* SrAuBi3 (Pmn21, no. 31): r2SCAN+rVV10 E_form -0.38 eV/atom
* Ni6InTe2 (I4mm, no. 107): DFT (r2SCAN) EFG Vzz (In) -1.63 ×10²¹ V/m², quadrupole asymmetry parameter for indium 0.00, magnitude of CQ(In) 30.5 MHz, In NQR frequency ν_NQR (highest line) 5.09 MHz
* KSr3RhO6 (R-3c, no. 167): DFT (r2SCAN) hole effective mass in the ab plane 4.3 m_e, mh* along c 8.1 m_e
* Tl2SrBe2F8 (C2, no. 5): r2SCAN+rVV10 number of 6s electrons per thallium atom in filled states 1.8, DOS-weighted average of E − E_VBM over occupied Tl 6s states -1.53 eV, number of 6p electrons per thallium atom in filled states 0.5, DOS-weighted average of E − E_VBM over occupied Tl 6p states -3.12 eV, number of 2p electrons per fluorine atom in filled states 5.6, DOS-weighted average of E − E_VBM over occupied F 2p states -2.82 eV
* V2(PO4)(P2O7) (P-1, no. 2): r2SCAN+U me* 25.00 m_e
* PaRuPH (P4/nmm, no. 129): DFT (r2SCAN) real part of the dielectric constant at a wavelength of 633 nm 9.2, imaginary part of the relative permittivity at 633 nm 19
* C22H24Cl4Cu2N6S2 (P-1): r2SCAN+rVV10 atomic volume 11.0 Å³/atom
* cobalt digermanide (CoGe2) (Cmce, no. 64): DFT (r2SCAN) ε2^inter(0.5 eV) 55, ε2^inter(0.75 eV) 42, ε2^inter(1 eV) 24, ε2^inter(1.25 eV) 20, ε2^inter(1.5 eV) 18, ε2^inter(2 eV) 14